DFT results

crystal & space group & case & method & remark & P off-site displacement Δr [angstrom] \\
\hline
sapphire (Al$_2$O$_3$) & - & substitutional P impurity at the Al site (P$_{\mathrm{Al}}$), charge +2 & r2SCAN & - & 0.09 \\
beta-Si$_3$N$_4$ & - & substitutional P impurity at the Si site (P$_{\mathrm{Si}}$), charge -1, P relaxed off the site, like an interstitial beside a vacancy & r2SCAN & - & 1.39 \\
AlSb & F-43m & P on Al's site, neutral & r2SCAN & - & 0.00 \\
GaSb-I & - & substitutional P impurity at the Ga site (P$_{\mathrm{Ga}}$), neutral & r2SCAN & rough, as its electronic state depends on the k-points & 0.03 \\
4H-SiC & - & substitutional P impurity at the Si site (P$_{\mathrm{Si}}$), 4H polytype, quasi-cubic (k) Si site, charge +1 & r2SCAN & - & 0.00 \\
c-In$_2$O$_3$ & - & substitutional P impurity at the O site (P$_{\mathrm{O}}$), charge +1, P relaxed off the site & r2SCAN & - & 0.98 \\
zinc blende BAs & - & substitutional P impurity at the B site (P$_{\mathrm{B}}$), charge +2 & r2SCAN & - & 0.01 \\